amorphous SiO2 with 4.1 OH per nm², reaction O-H* + HfCp(OMe)3 → O-Hf(C5H5)(OMe)2* + MeOH (HfCp(OMe)3 = (cyclopentadienyl)trimethoxohafnium) at a full inhibitor layer of (dimethylamino)trimethylsilane (bound by SiMe3(NMe2) + H* → SiC3H9* + C2H7N; 2.8 per nm²), 1.45 nm² cell, gas at 10 Pa / transition-state theory on optB88-vdW//r2SCAN+rVV10 (remark: not checked against measurements; one patch of a glass that a learned potential made; the slab has a lower form; with estimated vibrations) / Arrhenius activation energy Ea with the adsorbed state as initial state, T = 250 °C: 1.38 eV / log10(k/s⁻¹) from the adsorbed state at 250 °C: -6.1 / log10(k_rev/s⁻¹) at 250 °C: 10.1 / base-10 logarithm of the reactive sticking coefficient, 250 °C: -16.2